Within rev-vdW-DF2//r2SCAN+rVV10, the removal of one surface atom as CH4(g) on (112̄0) face of 4H-SiC, initially bare, after uptake of 29.8 H per square nanometre (1.07 nm² surface cell) (remark: not checked against measurements; a rebuilt layer, which a real surface needn't reach; an upper bound) is found to have a removal energy (at the easiest site found, with any ligands taken from the surface) of 2.04 eV. Within PBE0-D3(BJ) on r2SCAN+rVV10 geometries, the reaction Si-O + HCl → Si-Cl + H-O of one molecule with one Si-O bond in amorphous SiO2 of ordinary density, built by bond switching (at the bond with the lowest transition state found) (remark: barely checked against measurements; the glass is a bond-switching model; probably about 0.2 eV too low, to judge by coupled cluster on molecules; the attacked bond doesn't fully break) is found to have an activation barrier (from the molecule's lowest state beside the bond) of 0.62 eV. An indium-on-silicon substitution (InSi) in iridium monosilicide (Pnma, No. 62) (chemical potentials bounded by the elemental phases or spontaneous vacancy formation, competing compounds not considered) was studied in optB86b-vdW on r2SCAN geometries (remark: not checked against measurements), where its solution energy (Ir-rich, In from bulk In) equals 0.60 eV and its solution energy (Si-rich, In from bulk In) equals 1.90 eV. silicon–oxygen bond rupture in a cluster model of P2O5–SiO2 glass, Si(OH)₃-OPO(OH)₂, on reaction with the H₂F₃⁻ anion in aqueous media (extra explicit waters: 3, etchant: 1 M, mechanism: associative) was studied in r2SCAN-D4/SMD//B3LYP-D4 (remark: this method missed its lab check), where its Gibbs energy of the product complex relative to the separated reactants (25 °C) equals -50.6 kJ/mol. An O atom (bonded to 3 Ga; 2.81 Å from the defect) at interstitial H (charge -1; as a hydroxyl; nearest metals Ga at 2.4 Å, Zn at 2.5 Å, Zn at 2.5 Å, Ga at 2.6 Å and Ga at 2.7 Å) in a-GaZnO (Ga:Zn = 5:1) was studied in DFT-r2SCAN (remark: not checked against measurements; a learned potential made the glass; metals trap two of the electrons; includes a lasting rearrangement of the glass; without the cell's charged background, about 0.2 eV higher per unit of positive charge; with the core hole its sign may differ), where its initial-state O 1s binding-energy shift (relative to its element's mean in the defect-free film) equals 0.31 eV and its initial-state O 1s binding-energy shift (relative to the same atom without the defect) equals 0.44 eV. Within r2SCAN molecular dynamics, the recoil ejection of As from the surface of pristine GaAs(110) (1.35 nm² cell at 0 K, topmost As with 3 As-Ga bonds to the surface, kick at 50° from the outward normal and a random open azimuth) (remark: not checked against measurements; it probably has to squeeze past another atom; a weaker kick sends it skimming sideways, and might free it in the end; from the kinematics of one elastic head-on hit from behind, so not a sputtering threshold) is found to have a minimum He ion energy to give the threshold recoil of 50.9 eV, a minimum Ne ion energy to give the threshold recoil of 14.7 eV, a minimum Ar ion energy to give the threshold recoil of 10.8 eV, a minimum Kr ion energy to give the threshold recoil of 9.83 eV, a minimum Xe ion energy to give the threshold recoil of 10.6 eV and a minimum electron energy to give the threshold recoil of 266 keV. An ordered monolayer of the sulfonic acid C8H18O3S (R-SO3H → RSO3* + H*, R = octyl, H* on a surface anion) on bare AlN(101̄0) surface (Γ = 4.32 molecules nm⁻², 2/cell) was studied in rev-vdW-DF2 (remark: this kind of calculation missed its lab check), where its monolayer thickness (from the uncoated surface's top atom to the molecules', not counting H) equals 11.0 Å. Within ωB97M-V//ωB97X-D3(BJ), the gas-phase addition MoOCl4 + SiH3N(CH3)2 → Mo(N(CH3)2)(SiH3O)Cl4 (remark: not checked against measurements) is found to have an activation enthalpy at 298 K (from separated reactants, singlet path) of 73.1 kJ/mol. The reaction Si-F + H2S → Si-SH + HF of one molecule with one Si-F bond in FSG dielectric (SiOF) with [F] = 7 at.% (Si₃₆F₈O₆₈) (mean of representative bonds, n = 3) was studied in r2SCAN+rVV10 (remark: this method missed its lab check on reaction energies; the glass is a bond-switching model), where its reaction energy (from the free gas and the empty glass, with the by-product removed to the gas, negative if favourable) equals 1.03 eV. a V_O–H complex near the Si(001)/SiO₂ interface (0.5 Å deep in a-SiO₂, measured from interface 1) was studied in DFT-r2SCAN (remark: one site in one model; not checked against measurements), where its passivation reaction energy (negative if exothermic) exchanging atoms with H2 molecules (Fermi level at mid-gap of Si) equals 0.76 eV. Within ωB97X-D3(BJ), gaseous triplet CuH(CH3)Cp (remark: a species has a lower, rearranged form; a species is a high-lying triplet, not what would really form) is found to have a dipole moment of 2.54 D. The 12 Zn atoms in a-InGaZnO (In:Ga:Zn = 2:3:1) (pristine structure from quench run 8) was studied in HSE06 on r2SCAN geometries (remark: such values missed their lab check; a learned potential made the glass), where its mean size of the quadrupole coupling C_Q of ⁶⁷Zn (over all) equals 21.9 MHz and its mean size of the quadrupole coupling C_Q of ⁶⁷Zn (over the 10 bonded to 4 O) equals 24.7 MHz. Within PBEsol ΔSCF on r2SCAN+rVV10 geometries, a surface Pd atom (bonded to 9 Pd, and to W of the adsorbate; 0.1 Å below the adsorbate-free surface's top heavy atom) beside reacted W(CO)6 (split into C5O5W (on Pd) and CO (on Pd)) on clean Pd(111) (adsorbate coverage of 0.95 per nm²) (remark: its lab check passed, but had no case like this; other products may be lower) is found to have a core-level Pd 3d5/2 binding energy (from the Fermi level, calibrated to one measured line) of 335.49 eV and a core-level Pd 3d5/2 binding-energy shift (relative to the substrate's own line) of 0.41 eV. Within DFT-PBEsol, rock-salt-structured MgO with 4 Al-for-Mg substitutions and 2 Mg vacancies among 16 formula units (lowest-energy config. found, stress = 0, SG C2/m, pseudocubic a ≤ b ≤ c) (remark: the same calculation in PBEsol on the r2SCAN+rVV10 structure missed its lab check) is found to have an optical permittivity along a of 3.15, an optical permittivity along b of 3.10 and an optical permittivity along c of 3.11. Within HSE06 on r2SCAN+rVV10 geometries, Hf₀.₅Zr₀.₅O₂:Sn (6.25 cat%) in the monoclinic P21/c phase (epitaxially strained to the (001) plane of the polar phase at +2% biaxial strain, in its own lowest-energy orientation, single Hf₁₅Zr₁₅Sn₂O₆₄ SQS) (remark: not checked against measurements) is found to have a highest filled level relative to the polar Pca21 film's (aligned at the anions) of 0.07 eV and a lowest empty level relative to the polar Pca21 film's (aligned at the anions) of -0.14 eV. Within DFT-PBEsol, the band of the C-C stretch of CH bonded to two C and Pt (mixed with the bend of CH bonded to two C and Pt; the 2nd highest in wavenumber of 3 such; 2 modes per cell) at the reacting site after the step Pt(MeCp)Me3 → Pt(MeCp)Me2* + Me* on O/Ru(0001) at θ = 1/4 ML, hcp hollow sites, (2×2) (cell area 1.0 nm²) (remark: not checked against measurements; the product may have lower forms) is found to have an infrared intensity (per cell, field normal to the surface) of 0.3 km/mol. Within RPBE//rev-vdW-DF2, SiH₂I on Ru/Si-terminated CsCl-type RuSi(110) precovered with 14.4 Si atoms per square nanometre (surface cell area 0.97 nm²) (remark: the same calculation in rev-vdW-DF2 missed its lab check on clean surfaces; the surface itself rearranges) is found to have a formation energy (against SiH4(g), HI(g) and H2(g)) of -0.69 eV and a change in adsorption energy from the clean surface (positive if weaker) of 0.73 eV. A Cl atom (in ClSi; bonded to Si) of reacted SiCl2 (split into ClSi (on W) and Cl (on W)) on clean W(110) (adsorbate coverage of 0.88 per nm²) was studied in r2SCAN on r2SCAN+rVV10 geometries (remark: other products may be lower), where its Bader charge of Cl (ground state) equals -0.75 e, its Bader charge of Cl (with the core hole, counting its charge) equals -0.08 e and its adsorbate's gain of Bader electrons with the core hole (which overstates the charge transfer) equals 0.83. The reaction In(CH3)2* → InCH3* + CH3(g) (desorption of a radical) at a surface P atom on otherwise clean InP(110) (1.47 nm² cell) was studied in r2SCAN+rVV10 (remark: not checked against measurements; includes a rearrangement of the surface), where its desorption energy equals 2.20 eV. An ordered monolayer of the thiol C12H10S (R-SH → RS* + ½ H2, R = biphenyl-4-yl) on bare Ta(110) (4.35 molecules per nm², 2 per cell) was studied in r2SCAN+rVV10 on rev-vdW-DF2 geometries (remark: not checked against measurements), where its reaction energy per molecule (from the uncoated surface and the gas, negative if favourable) equals -3.69 eV and its work function of the uncoated surface equals 5.00 eV. Within RPBE ΔSCF on r2SCAN+rVV10 geometries, a surface Rh atom (bonded to 9 Rh, and to N and Hf of the adsorbate; 0.3 Å above the adsorbate-free surface's top heavy atom; one of 2 alike) beside intact adsorbed HfCp(NMe2)3 on clean Rh(111) (adsorbate coverage of 1.01 per nm²) (remark: its lab check passed, but had no case like this; partly dissociated, with a bond stretched by over 18%) is found to have a core-level Rh 3d5/2 binding energy (from the Fermi level, calibrated to one measured line) of 307.12 eV and a core-level Rh 3d5/2 binding-energy shift (relative to the substrate's own line) of -0.10 eV. Within TASK on r2SCAN geometries, heavily B-doped Si₃Ge (P-4m2) with 0.521% substitution on the Si sublattice (1.9×10²⁰ cm⁻³) (ordered alloy, periodic neutral dopants, site beside 4 Si, r2SCAN lattice of the undoped material, site symmetry -42m, SOC not included) (remark: not checked against measurements; another form is close in energy, and other methods may prefer it) is found to have an energy of the conduction valley at 0.33 of the way from Γ to Z relative to the band edge (undoped host) of 0.254 eV and a change on doping in the energy of the conduction valley at 0.33 of the way from Γ to Z relative to the band edge of 0.009 eV. Within rev-vdW-DF2, the sublimation Li2(hmds)2(C4H10O)2(s) → Li2(hmds)2(C4H10O)2(g) (C4H10O has SMILES CCOCC) (crystalline molecular solid, P4̄n2 symmetry, primitive-cell Z = 2) (remark: this method missed its lab check on differences between like compounds; this functional's sublimation energies depend on the pseudopotentials) is found to have a sublimation enthalpy at 298 K of 151.0 kJ/mol. Within r2SCAN+rVV10, a RuO₂(101)/PbZr₀.₅Ti₀.₅O₃(001)/RuO₂(101) capacitor (P4mm film, O-terminated electrodes) under short-circuit conditions (11 cation planes thick, ending in (Zr,Ti)O2, ordered alloy, rutile RuO2 strained to fit the film, abrupt single-domain model, at the interface that the polarization points away from) (remark: not checked against measurements; the electrode is strained by up to 5.5%; an electrode reconstructed; the film reconstructed here) is found to have an areal density of contacts from the film's O to the electrode's Ru of 8.4 per nm², a shortest length of contacts from the film's O to the electrode's Ru of 1.83 Å, a mean length of contacts from the film's O to the electrode's Ru of 2.06 Å, an areal density of contacts from the film's Ti to the electrode's O of 2.1 per nm², a shortest length of contacts from the film's Ti to the electrode's O of 1.96 Å and a mean length of contacts from the film's Ti to the electrode's O of 2.10 Å. A Si dangling bond (backed by three C) (charge 0; spin moment 1 μB; 0.4 Å into the 4H-SiC from the interface; nearest its centre are Si at 0.0 Å, C at 1.9 Å and C at 1.9 Å) in a stack of SiO₂ on (11̄00) 4H-SiC was studied in PBEsol on HSE06 geometries (remark: atoms' shifts narrowly missed their lab check; one small model of the interface), where its initial-state Si 2p binding-energy shift caused by the defect (one atom 0.0 Å from the defect's centre) equals 0.25 eV, its initial-state C 1s binding-energy shift caused by the defect (one atom 1.9 Å from the defect's centre, the 3rd highest in value of 3 sorts there) equals 0.03 eV, its initial-state C 1s binding-energy shift caused by the defect (one atom 1.9 Å from the defect's centre, the 2nd highest in value of 3 sorts there) equals 0.13 eV, its initial-state C 1s binding-energy shift caused by the defect (one atom 1.9 Å from the defect's centre, the highest in value of 3 sorts there) equals 0.19 eV, its initial-state O 1s binding-energy shift caused by the defect (one atom 2.6 Å from the defect's centre) equals -0.01 eV and its initial-state Si 2p binding-energy shift caused by the defect (mean over 3 atoms 3.0 Å from the defect's centre) equals 0.03 eV. A Ga atom (bonded to 5 O; 3.05 Å from the defect) at an O vacancy holding two H (charge +2; as one H on metal and a hydroxyl; the missing O was bonded to 3 Ga; nearest metals Ga at 1.9 Å, Ga at 2.0 Å, Ga at 2.4 Å, In at 3.3 Å and Ga at 3.3 Å) in amorphous In-Ga oxide (In:Ga = 1:1) was studied in HSE06 on r2SCAN geometries (remark: such values missed their lab check; a learned potential made the glass), where its quadrupole coupling C_Q of ⁷¹Ga equals 18.9 MHz. The band of the skeletal bend at CH bonded to two C and Ru (mixed with the antisymmetric Ru-C stretch of CH bonded to two C and Ru; 2 modes per cell) at the reacting site after the step RuCp2 → Ru(C5H5)* + C5H5* on iridium(111) carrying a quarter monolayer of oxygen in fcc hollows, (2×2) (cell area 1.0 nm²) was studied in r2SCAN+rVV10 (remark: such values missed their lab check in r2SCAN+rVV10; the product may have lower forms), where its harmonic wavenumber of the band's lowest mode equals 583 cm-1 and its harmonic wavenumber of the band's highest mode equals 592 cm-1. Within DD-PBE0 on HSE06 geometries, an iridium-on-aluminum substitution (IrAl) in corundum (alumina) (charge -2, spin 1, about C3 symmetry, nucleus: O with 3 Al at 1.78 to 1.91 Å and 1 Ir at 2.32 Å, 2.32 Å from the atom with the most spin, mean of 3 alike) (remark: this charge is never the stable one) is found to have an isotropic ¹⁷O hyperfine coupling a of -39.7 MHz, an axial ¹⁷O hyperfine coupling b (A∥ = a + 2b) of -6.07 MHz, a quadrupole coupling eQVzz/h of ¹⁷O of 2.30 MHz and a net spin on the atom (in its Voronoi cell) of 0.077 electrons. Within DFT-HSE06, the nitrogen–carbon complex (NGe–CGe) in germanium (overall spin moment 0 μB when the defect charge is -1, 1 μB when it is -2, metastable arrangement when it is -1) (remark: it has rearranged away from the named sites; one charge is never the lowest (negative U); depends on the cell's size) is found to have a transition level above valence band (-1/-2) of 0.42 eV and a transition level below conduction band (-1/-2) of 0.37 eV. Within DFT-HSE06, a palladium-on-zirconium substitution (PdZr) in baddeleyite (zirconia) (overall spin moment 2 μB when the defect charge is +2, 1 μB when it is +1, metastable arrangement when it is +1) (remark: the same atoms are lower as another defect; from an extrapolated curve; such values missed their lab check) is found to have a relaxation energy (charge +2, from the geometry of charge +1) of 0.95 eV and a Huang Rhys factor (charge +2, from the geometry of charge +1) of 27. The reaction S-S + HCl → S-Cl + H-S of one molecule with one S-S bond in non-crystalline GeS₂ (lowest value found among bonds of this type) was studied in rev-vdW-DF2 on r2SCAN+rVV10 geometries (remark: the same calculation in r2SCAN+rVV10 missed its lab check on reaction energies; a learned potential made the glass), where its reaction energy (from the free gas and the empty glass, negative if favourable) equals -0.24 eV. Cadmium diffusing by the vacancy mechanism in purple plague (Fm3̄m, No. 225) (on the Al sublattice, in a pair with one Al vacancy) was studied in DFT-r2SCAN (remark: not checked against measurements; activation energies built on it missed their lab check), where its migration barrier (in all three dimensions) equals 1.10 eV and its top of the highest hop in which the guest moves (above the lowest guest-vacancy pair) equals 0.70 eV.